Computed values

- F-43m CdSe(110) on Cmc21 K2Se3(100): r2SCAN+rVV10 interfacial work of separation 0.55 J/m², shortest nearest-neighbor distance across the interface 2.69 Å, interface dipole 0.58 eV
- B in place of Ge at the interface of NiGe(101) on Ge(111), 1.79×10¹⁴ per cm²: DFT (r2SCAN) (remark: an idealized interface; this method failed its lab check) relative energy E_rel on an interior Ge lattice site (main interface site taken as zero) 0.42 eV, energy change on moving the solute from the main interface site to a substitutional site in the 6th Ge atomic layer 0.34 eV, energy difference ΔE (substitutional site in the 3rd Ge atomic plane minus main interfacial site) 0.19 eV, site energy when replacing a host atom in the second germanium atomic layer, with the main interface site taken as zero 0.16 eV, energy on the substitutional site in the first atomic layer of Ge relative to the main interface site 0.00 eV, energy change on moving the impurity from the main interface site to the Ge site in the first atomic layer of NiGe 0.19 eV
- YTaO₄ (001) with a MgSc₂S₄ (100) overlayer: r2SCAN+rVV10 interfacial work of separation 1.23 J/m², shortest nearest-neighbor distance across the interface 2.04 Å, interface dipole 1.72 eV
- I-42m Cu2ZnGeSe4(001) on Pa-3 SrN2O6(100): r2SCAN+rVV10 with HSE06 band edges valence band lineup (Cu₂ZnGeSe₄ measured from SrN₂O₆) 4.70 eV, conduction band lineup (Cu₂ZnGeSe₄ measured from SrN₂O₆) -0.28 eV